K₂GeAs₂ [#72] by the study of doping limits (r2SCAN, against HSE06's band edges) -> VBM-referenced Fermi energy at the hole-doping limit -0.46 eV, depth of the n-type pinning level below the bottom of the conduction band -0.33 eV
YCuOS [P4/nmm] by the study of doping limits (r2SCAN, against HSE06's band edges) -> VBM-referenced Fermi energy at the hole-doping limit -0.19 eV, depth of the n-type pinning level below the bottom of the conduction band 1.78 eV